First-principles data

SrTiO3(110)/BaMg2P2(0001) stack | r2SCAN+rVV10 | ideal work of separation: 0.854 J m⁻² | smallest cross-interface atomic separation: 1.97 Å | interface dipole potential step ΔV: 0.132 eV
LiI(111)/Y3TaO7(110) stack | r2SCAN+rVV10 | ideal work of separation: 0.866 J m⁻² | smallest cross-interface atomic separation: 1.80 Å | interface dipole potential step ΔV: -0.973 eV